Simulation summary

## PtS2 (P-3m1), +2% biaxial strain in the (0001) plane
PBE+D3(BJ) results
lowest zone-center optical phonon frequency (negative if imaginary): 284.2 cm^-1

## α-cristobalite silica (P4₁2₁2), at 3 GPa
PET-OMat-S (machine-learned potential) results
lowest zone-center optical phonon frequency (negative if imaginary): 53.70 cm^-1

## ordered Hf₀.₆Zr₀.₄N (R3̄m)
SevenNet-0 (machine-learned potential) results
lowest zone-center optical phonon frequency (negative if imaginary): 66.55 cm^-1

## Ag6SbBi (P-6m2)
PET-MAD-S 1.6 (machine-learned potential) results
lowest zone-center optical phonon frequency (negative if imaginary): -47.33 cm^-1